Simulation summary

r²SCAN+U gives Mg2MnIrO6 [R3] a ⟨V_Bader⟩(Mg) of 4.6 Å^3, a ⟨V_Bader⟩(Mn) of 7.4 Å^3, a ⟨V_Bader⟩(Ir) of 11.7 Å^3 and a ⟨V_Bader⟩(O) of 12.1 Å^3.

r2SCAN predicts that Y4RuPd2 [R-3m] has an Im ε_inter at ħω = 0.5 eV of 61, an Im ε_inter at ħω = 0.75 eV of 54, an Im ε_inter at ħω = 1 eV of 35, an Im ε_inter at ħω = 1.25 eV of 22, an Im ε_inter at ħω = 1.5 eV of 18 and an Im ε_inter at ħω = 2 eV of 10.

r2SCAN predicts that tetragonal Y2CoRu3Si4 (yttrium cobalt ruthenium silicide) [P-4m2, No. 115] has a real part of the dielectric constant at a wavelength of 633 nm of 3.2 and an ε2 at 633 nm of 15.

r²SCAN+U predicts that monoclinic Mn2P3O10 [P21/m, No. 11] has a local magnetic moment on Mn of 3.81 μ_B.

r²SCAN+rVV10 gives monoclinic BiPaSe4 (bismuth protactinium selenide) [P2/m, No. 10] a ⟨V_Bader⟩(Bi) of 24.0 Å^3, a ⟨V_Bader⟩(Pa) of 20.2 Å^3 and a ⟨V_Bader⟩(Se) of 34.8 Å^3.

r2SCAN gives cubic intermetallic ErBe13 [Fm-3c, No. 226] a density of states at the Fermi level of 0.17 per eV per atom.

r2SCAN predicts that orthorhombic Pd4Se (palladium selenide) [Fdd2, No. 43] has a density of states at the Fermi level of 0.50 per eV per atom.

r2SCAN gives orthorhombic intermetallic HfWCr [Imma, No. 74] a mean atomic volume of 16.6 Å3/atom.